| compound | space group | theory | remark | formation energy per atom [eV per atom] |
|---|---|---|---|---|
| AgFeI4 | C2 | SOGGA11 | doubtful: it includes the strain energy of another functional's geometry | -0.02 |
| Mn2Fe3Pt2Pd | Pmm2 | HSE06 | not the ground state | -0.47 |
| Yb3PbC | Pm-3m | SevenNet-0 (machine-learned potential) | - | -0.15 |
| Zr2CoNiSb2 | P-4m2 | PBEsol | - | -0.74 |
| CaLaMn4Ge4 | P4/mmm | r2SCAN | doubtful | -0.54 |
| Cu4MnTe3Se | Cm | SOGGA11 | doubtful: it includes the strain energy of another functional's geometry | -0.17 |
| Y4AlP5 | I4/m | HSE06 | doubtful: it includes the strain energy of another functional's geometry | -1.45 |
| CoPd5Si3 | I-4m2 | r2SCAN | - | -0.54 |
| Ti5ZnGe2 | I4/mmm | PBEsol | - | -0.32 |
| TaTiVWS8 | P2/m | SOGGA11 | doubtful: it includes the strain energy of another functional's geometry | -0.87 |
| PbPd6Bi | P4/mmm | HSE06 | - | -0.45 |
| PtPdNi6Si4 | Pm | PET-OMat-S (machine-learned potential) | - | -0.55 |
| ZnSiS | P3m1 | r²SCAN+rVV10 | - | 0.00 |
| ZnBe4SeTe4 | Imm2 | r2SCAN | - | -0.54 |
| La2AgPtGa4Al8 | I4/mmm | r²SCAN+rVV10 | - | -0.58 |
| HgIn4Sb4Se | R3m | HSE06 | doubtful: it includes the strain energy of another functional's geometry | -0.25 |
| Ag7Cu3 | C2/m | r²SCAN+D3(BJ)-ATM | doubtful: it includes the strain energy of another functional's geometry | 0.07 |
| Pt3Ni3Ge4 | Cm | MS1 | doubtful: it includes the strain energy of another functional's geometry | -0.42 |
| KBaMo6Se6 | P-6 | PET-OMAD-S (machine-learned potential) | - | -0.80 |
| Cd4ZnS4Se | R3m | r2SCAN | - | -0.81 |
| NbSn2PtTe8 | P3m1 | HSE06 | doubtful: it includes the strain energy of another functional's geometry | -0.25 |
| W2Si3Ge | Amm2 | r2SCAN | - | 0.12 |
| Mg2GdAg | I4/mmm | HSE06 | - | -0.08 |
| β-CuCNS | R3m | MS2 | - | 0.27 |
| V4FeZn | P4/mmm | r²SCAN-L | doubtful: it includes the strain energy of another functional's geometry | -0.01 |
| BeCd2Se2Te | P3m1 | HSE06 | - | -0.66 |
| Cd2Mg4Se3S3 | P1 | PBEsol | - | -1.08 |
| LiCdI3 | C2/m | rev-vdW-DF2 | - | -1.08 |
| BaCuN | C2/c | PBEsol | - | -0.46 |
| Sc2PdCu | P4/mmm | PET-OMAD-S (machine-learned potential) | - | -0.59 |
| Ni5AuIn2 | I4/mmm | AM05 | - | -0.08 |
| PbHgSe2 | P4/mmm | HSE06 | doubtful: it includes the strain energy of another functional's geometry | -0.32 |